Simulation summary

| Crystal | Symmetry | Case | Method | Remark | d_min(Pd–Pd) at peak stress (neighbor pairs of the unstrained lattice) [angstrom] | Length of the longest original Pd–Pd bond at the stress maximum [angstrom] | min. Pd-Si distance at max. stress (neighbors defined at zero strain) [angstrom] | Maximum Pd–Si bond length at peak stress (bonds as defined in the unstrained crystal) [angstrom] | d_min(Si–Si) at peak stress (neighbor pairs of the unstrained lattice) [angstrom] | Length of the longest original Si–Si bond at the stress maximum [angstrom] |
|---|---|---|---|---|---|---|---|---|---|---|
| PdSi (palladium monosilicide) | Pnma | MnP prototype, b < a < c setting, [100] tensile loading, other stresses relaxed to zero | r2SCAN meta-GGA | past the first instability in r2SCAN | 2.88 | 3.34 | 2.47 | 2.68 | 2.91 | 2.91 |